First-principles data

α-cristobalite SiO2(101) with 4.9 single silanols per nm², band of the rock of CH3 bonded to N (mixed with the antisymmetric N-C stretch of CH3 bonded to N; the 4th highest in wavenumber of 4 such; one mode per cell) at the reacting site after the step O-H* + SiMe2(NMe2)2 → O-SiMe2(NMe2)* + HNMe2, 1.6 nm² cell by rev-vdW-DF2 (remark: not checked against measurements; the product may have lower forms) => infrared intensity (per cell, field normal to the surface) 1.7 km/mol